Computed values

formula, symmetry, system, method, remark, DOS within ~0.4 eV of EF [states/eV per atom]
Rb2AgBr3Cl, Amm2, "neutral missing chlorine atom (v_Cl), calculated in a cell of 28 atoms", PBEsol, -, 0.305
Ba2IrGaN, P4/mmm, -, optB88-vdW, doubtful: the cell's symmetry or starting geometry may have kept it from a lower structure, 0.589